yttrium tin sulfide Y₅SnS₄ (No. 87) / r²SCAN+rVV10 / mean ε2 of the transitions between bands from 800 to 2500 nm: 10.6 / mean absorption of a small sphere in water from 700 to 1350 nm: 19.5 μm² per μm³ / mean absorption of a small sphere in water from 400 to 700 nm: 21.5 μm² per μm³
Mg₆ZnBe₅Si₆O₂₄ (No. 1) / PBEsol, at 300 K with vibrations / volume at 300 K with vibrations by PBEsol: 10.90 Å³ per atom
scandium aluminum fluoride ScAlF₆ (No. 148) / DFT-r2SCAN / formation energy: -4.07 eV/atom
Pt₃SeS₂ (No. 131) / DFT-r2SCAN / net magnetic moment: 0.00 μB/atom
titanium tin oxide Ti₂SnO₆ (No. 162) / DFT-HSE06 / calculated least direct gap: 3.96 eV
Ba3FeWMoO9 (P4mm) / DFT-r2SCAN / largest atomic moment: 3.63 μB / magnetisation: 0.00 T / size of the spin polarisation at Fermi level: 0.00 % / lead of parallel spins over the best other order: -170 meV per magnetic atom
LiZn₂GeO₄ (No. 121), spin-orbit: if heavy / isotropic Eliashberg theory in r²SCAN / superconducting temperature by isotropic Eliashberg theory: 8.0 K
ZrNb2C3 (Immm), spin-orbit: if heavy / anisotropic Eliashberg theory in r²SCAN / superconducting temperature by anisotropic Eliashberg theory in r2SCAN, with any correction for spin-orbit coupling: 9.6 K
KBaGeNbO6 (F-43m) / DFT-r2SCAN / volume: 12.2 Å³/atom
ScMo₂C₂H (No. 164), (011̄1) face / DFT-r2SCAN / surface energy: 2.03 J/m2
CuAu-type In₀.₅Ga₀.₅P, temperature: 300 / DFT-r2SCAN / lattice thermal conductivity in its best direction at 300 K by the Boltzmann equation in r2SCAN: 62.71 W/(m K) / mean lattice thermal conductivity with one isotope of each element at 300 K by the Boltzmann equation in r2SCAN: 61.36 W/(m K) / share of the heat-carrying phonons' scattering that is by four-phonon collisions at 300 K by the Boltzmann equation in r2SCAN: 24.8 % / free path beyond which half of the heat is carried at 300 K by the Boltzmann equation in r2SCAN: 484.8 nm / lattice thermal conductivity along a at 300 K by the Boltzmann equation in r2SCAN: 62.71 W/(m K) / lattice thermal conductivity along b at 300 K by the Boltzmann equation in r2SCAN: 62.71 W/(m K)
lutetium bismuth chloride LuBiCl₆ (No. 146) / DFT-r2SCAN / density: 3.89 g/cm³ / energy above competing phases: -1 meV/atom / cohesive energy: 3.66 eV/atom
MgBe₄Te₄S (No. 156) / r²SCAN+rVV10 / volume: 22.5 Å³/atom
CdIn intermetallic (No. 88) / DFT-r2SCAN / width of the hyperbolic range of photon energy: 0.00 eV / chroma C*: 0.0 / lightness L*: 92 / redness a*: 0.00 / yellowness b*: 0.0 / least plasma energy over polarisations: 5.13 eV
yttrium gallium carbide YGaC₃ (No. 191) / DFT-r2SCAN / density: 4.82 g/cm³ / energy above competing phases: 49 meV/atom / cohesive energy: 6.27 eV/atom / states at Fermi level: 0.13 per eV per atom
cesium bismuth antimonide Cs₂BiSb (No. 4), temperature: 300 / r²SCAN+rVV10 / lattice thermal conductivity in its best direction at 300 K by the Boltzmann equation in r2SCAN: 0.36 W/(m K) / mean lattice thermal conductivity with one isotope of each element at 300 K by the Boltzmann equation in r2SCAN: 0.25 W/(m K) / share of the heat-carrying phonons' scattering that is by four-phonon collisions at 300 K by the Boltzmann equation in r2SCAN: 13.0 % / free path beyond which half of the heat is carried at 300 K by the Boltzmann equation in r2SCAN: 7.3 nm / lattice thermal conductivity along a at 300 K by the Boltzmann equation in r2SCAN: 0.19 W/(m K) / lattice thermal conductivity along b at 300 K by the Boltzmann equation in r2SCAN: 0.36 W/(m K)
ScHf₂ZrC₃N (No. 160) / DFT-r2SCAN / bulk modulus: 226 GPa
Al4BiSb3 (R3m) / DFT-r2SCAN / shear modulus: 31 GPa / Young's modulus: 78 GPa
Mn₂Co intermetallic (No. 139) / DFT-r2SCAN / volume: 12.6 Å³/atom
cesium mercury palladium fluoride Cs₂HgPdF₆ (No. 225) / DFT-r2SCAN / bulk modulus: 66 GPa
strontium aluminum oxide Sr₃Al₂O₆ (No. 14) / DFT-HSE06 / calculated band gap: 5.32 eV; vs experiment: Sr3Al2O6 (Pa-3): band gap = 6.3 eV
Nb₃C₂H (No. 71) / linear response in r²SCAN / electron-phonon coupling λ: 0.35
Zr₃GeO₈ (No. 121) / DFT-r2SCAN / net magnetic moment: 0.00 μB/atom
ordered Mg₀.₅Zn₃.₅PdO₅ (No. 25) / DD-r²SCANH with spin-orbit coupling / excess of the least direct gap over the band gap by DD-r2SCANH: 0.63 eV
Hf₃C₂O (No. 164) / DFT-r2SCAN / volume: 12.4 Å³/atom
lead lutetium oxide Pb₄Lu₂O₇ (No. 79), spin polarisation off / DFT-r2SCAN / volume: 19.4 Å³/atom
Ba6PdPt2 (P-3m1), start: r²SCAN / G0W0 from r²SCAN / lifetime of electrons at 2 eV by G0W0: 3.1 fs / inelastic mean free path of electrons at 2 eV by G0W0: 0.6 nm / lifetime of holes at 2 eV by G0W0: 7.4 fs / inelastic mean free path of holes at 2 eV by G0W0: 1.6 nm / inelastic mean free path of electrons at 5 eV by G0W0: 0.3 nm
LiGaSiSe₄ (No. 82), (101) face / r²SCAN+rVV10 (remark: may be polar) / surface energy: 0.55 J/m2
MgAl2Si2 (P-3m1) / DFT-r2SCAN / calculated band gap: 0.00 eV
MgCN2 (R-3m) / r²SCAN+rVV10 / density: 2.50 g/cm³ / energy above competing phases: -325 meV/atom / cohesive energy: 5.57 eV/atom
NbP2 (Cmc21), (010) surface / DFT-r2SCAN / work function: 5.39 eV
Pa2Fe3Co (P63/mmc) / DFT-r2SCAN / ratio of the second-greatest to the greatest of the three principal plasma energies: 0.94 / share of sunlight that a flat surface absorbs: 37 % / transmittance of daylight through a film 10 nm thick: 13 % / plasmonic quality −ε1/ε2 at 633 nm: 0.00 / reflectance at 633 nm: 62 % / contrast of the reflectance between polarisations at 633 nm: 3 points